First-principles data

[r2SCAN] non-crystalline InGaZnO4, Ga atom (with a share of the trapped electrons; neighbours O at 1.89, 1.89 and 1.91 Å; nearest metal Zn at 2.40 Å; 2.42 Å from the defect) at an O vacancy holding one H (charge -1; as H on metal; the missing O was bonded to 2 Ga and 2 Zn; nearest metals Zn at 2.0 Å, Ga at 2.0 Å, Zn at 2.0 Å, Ga at 2.4 Å and Zn at 3.3 Å) (remark: such values missed their lab check; a learned potential made the glass; metals trap two of the electrons, and in HSE06 such forms are almost never as stable as charge +1): ⁷¹Ga NMR quadrupolar coupling parameter C_Q = 14.2 MHz, EFG asymmetry parameter η = 0.53
[HSE06 on r2SCAN geometries] non-crystalline Ga2O3, Ga atom (bonded to 5 O; 2.51 Å from the defect) at interstitial H (charge -1; as a hydroxyl; nearest metals Ga at 2.5 Å, Ga at 2.5 Å, Ga at 2.8 Å, Ga at 3.0 Å and Ga at 3.0 Å) (remark: such values missed their lab check; a learned potential made the glass; metals trap two of the electrons, and in HSE06 such forms are almost never as stable as charge +1; includes a lasting rearrangement of the glass): ⁷¹Ga NMR quadrupolar coupling parameter C_Q = -20.1 MHz